Zr₄N₄AtI₃ (#42) was studied in PET-MAD-S 1.6+D3(BJ) (machine-learned potential), where its compression modulus equals 37 GPa.

Within r2SCAN, the SrZrPI(112̄0) surface (#160) (4.0 Å thin film) (remark: doubtful: the gap is so narrow that the bands may be crossed or inverted) is found to have a theoretical E_gap of 0.13 eV.

Within PBEsol, lead at the aluminum position in KAlSiO₄ (#82) (1 in every 4 substituted) is found to have a total magnetization of the cell of 1 μ_B and a maximum spin magnetic moment on a single atom of 0.193 μ_B.

the K₃InBr₄(100) surface (#139) (16.3 Å thin film) was studied in HSE06, where its theoretical E_gap equals 3.32 eV.